{"formula": "Ti(cyclo[CCHCHCHCH]) adsorbed on N/Ti-terminated TiN(100)", "xc": "rev-vdW-DF2", "closest Ti(ads)–N(surf) contact [angstrom]": 1.96, "shortest Ti(adsorbate)–Ti(surface) bond length [angstrom]": 2.91, "closest C(ads)–Ti(surf) contact [angstrom]": 2.18, "largest Ti-C bond length inside the adsorbate [angstrom]": 2.43, "longest carbon-carbon bond length in the adsorbate [angstrom]": 1.45}